DFT results

Within r2SCAN+D4, P2S6Br2 in C2 is found to have a calculated band gap of 2.68 eV.
Within r2SCAN+rVV10, ordered ReI1.5Cl2.5 in P2/c is found to have an energy of formation of -0.56 eV per atom.
Ca3N in P63/mcm was studied in r2SCAN+rVV10, where its energy of formation equals -0.67 eV per atom.
C11b Ni2Ta was studied in r2SCAN meta-GGA, where its density equals 12.80 g/cm³, its cohesive energy equals 6.07 eV/atom and its states at Fermi level equals 0.39 per eV per atom.
Within r2SCAN meta-GGA, WHo3N4 in Fm-3m (no spin) is found to have a volume of 13.0 Å³ per atom.
Within r2SCAN meta-GGA, Ca3N2 in F-43m is found to have a calculated band gap of 1.09 eV. As measured, Ca3N2 (α, anti-bixbyite, Ia-3) has a band gap of 1.55 eV.
NaCo2SbO6 in Fdd2 (no spin) was studied in r2SCAN+U, where its density equals 5.58 g/cm³.
Within r2SCAN+rVV10, TaSeS in R3m is found to have a largest atomic moment of 0.32 μB, a magnetisation of 0.13 T, a size of the spin polarisation at Fermi level of 48 % and a lead of parallel spins over the best other order of 1 meV per magnetic atom.
Within DFT (PBE), W5Ti3Zr4 in Amm2 is found to have a shear modulus of 34 GPa and a Young's modulus of 94 GPa.
Within r2SCAN meta-GGA, Ba2BN2H3 in I4mm is found to have a net moment of 0.00 μB per atom.
MoVRbCl6 in P3m1 was studied in DFT (PBE), where its energy of formation equals -1.32 eV per atom.
Within r2SCAN meta-GGA, Ir2Er6BaPo2 in Imm2 (remark: 4f moments left out) is found to have a net moment of 0.11 μB per atom.
Within r2SCAN+rVV10, PbTl2F6 in P-3m1 is found to have a density of 8.05 g/cm³ and a cohesive energy of 3.59 eV/atom.
TlRbO in C2/m was studied in HSE06 hybrid DFT, where its calculated least direct gap equals 2.47 eV and its density equals 6.46 g/cm³.
GdPdAl in P-62m was studied in r2SCAN meta-GGA, where its calculated band gap equals 0.00 eV.
LuHBr2 in P63/mmc was studied in r2SCAN+rVV10, where its density equals 6.68 g/cm³.